Calculated properties

r2SCAN+rVV10 gives the band of the bend of OH bonded to In (mixed with the torsion of OH bonded to Si; the lower in wavenumber of 2 such; one mode per cell) at the reacting site after the step In-O-H* + HfCl4 → In-O-HfCl3* + HCl (earlier: InMe3 binds at O-H and loses Me as CH4, then H2O replaces the grafted group's Me with OH, releasing CH4 (twice)) on α-cristobalite SiO2(101) slab bearing 4.9 single silanols (≡Si-OH) per square nanometer of surface (slab model with a cell area of 1.6 nm²) (remark: not checked against measurements; the product may have lower forms) an out-of-plane IR intensity per cell of 2.0 km/mol. rev-vdW-DF2 predicts that the band of the C-H stretch of CH3 bonded to N (the lower in wavenumber of 2 such; 2 modes per cell) at the reacting site before the step NMe2* → NMe* + CH3* (earlier: NMe2 is adsorbed alone) on bare Mo(110) (1.1 nm² cell) (remark: not checked against measurements) has an out-of-plane IR intensity per cell of 11 km/mol. r2SCAN+rVV10 gives the band of the Mo-O stretch of OH bonded to Mo (mixed with the bend of OH bonded to Ga; Mo-O stretch of O bonded to Ga and Mo; one mode per cell) at the reacting site after the step O-MoO2Cl* + H2O → O-MoO2(OH)* + HCl (earlier: MoO2Cl2 binds at O-H and loses Cl as HCl) on amorphous InGaZnO4 surface with 6.9 OH groups per nm² (slab model with a cell area of 1.2 nm²) (remark: not checked against measurements; one small patch, and a learned potential made the glass; the product may have lower forms) an out-of-plane IR intensity per cell of 0.4 km/mol. r2SCAN+rVV10 gives the band of the antisymmetric C-H stretch of CH3 bonded to N (the higher in wavenumber of 2 such; 2 modes per cell) at the reacting site after the step N-Hf(NH2)(NMe2)2* + NH3 → N-Hf(NH2)2(NMe2)* + HNMe2 (earlier: Hf(NMe2)4 binds at N-H and loses NMe2 as HNMe2, then NH3 replaces the grafted group's NMe2 with NH2, releasing HNMe2) on β-Si3N4(0001) with 6.0 NH2 and 6.0 NH per nm² (1.5 nm² cell) (remark: not checked against measurements; the product may have lower forms) an out-of-plane IR intensity per cell of 8.2 km/mol. DFT-PBEsol predicts that the band of the Ge-Si stretch of SiH2 bonded to Cl and Ge (one mode per cell) at the reacting site after the step SiH2Cl2(g) → SiH2Cl* + Cl* (at two bonded surface atoms (bare Ge and bare Ge)) on otherwise H-covered Si(110) (1.3 nm² cell) (remark: not checked against measurements; the product may have lower forms; less sure, as it couples to atoms that were held; rough, from few k-points) has a sum of the two in-plane components of the infrared intensity per cell of 1.8 km/mol. DFT-PBEsol predicts that the band of the symmetric Si-Cl stretch of Cl bonded to Si (one mode per cell) at the reacting site after the step SiH2Cl2(g) → SiHCl2* + H* (at the two atoms of one dimer (bare Ge and bare Ge)) on bare Ge(001)-2×1 (slab model with a cell area of 2.6 nm²) (remark: not checked against measurements; the product may have lower forms; rough, from few k-points) has a sum of the two in-plane components of the infrared intensity per cell of 1.0 km/mol. rev-vdW-DF2 gives the band of the S-H stretch of hydrogen-bonded SH2 bonded to Zn (the higher in wavenumber of 2 such; one mode per cell) at the reacting site before the step S-H* + MoO2Cl2 → S-MoO2Cl* + HCl on H2S-covered zinc-blende ZnS(110) (one molecule per topmost Zn, degree of dissociation into SH and H equal to 1/3) (slab model with a cell area of 1.2 nm²) (remark: not checked against measurements) an out-of-plane IR intensity per cell of 36 km/mol. r2SCAN+rVV10 predicts that the band of the bend of OH bonded to two Al (mixed with the rock of CH3 bonded to Si; the lower in wavenumber of 2 such; 3 modes per cell) at the reacting site before the step O-SiMe3* + ZnEt2 → O-ZnEt* + SiMe3Et (earlier: SiMe3(NMe2) binds at O-H and loses NMe2 as HNMe2) on hydroxylated alpha-Al2O3 (0001) carrying 15.3 × 10¹⁴ bridging OH/cm² (slab model with a cell area of 1.4 nm²) (remark: not checked against measurements) has an out-of-plane IR intensity per cell of 21 km/mol.